incoming Al atom adsorbed on Rh(211) with 5.6 Al per nm² already on the surface, 1.78 nm² of surface per periodic cell; RPBE//rev-vdW-DF2 (remark: the same calculation in rev-vdW-DF2 missed its lab check on clean surfaces; the clean surface's cell may differ in width); adsorption energy relative to that on the clean surface (positive = destabilized) 0.63 eV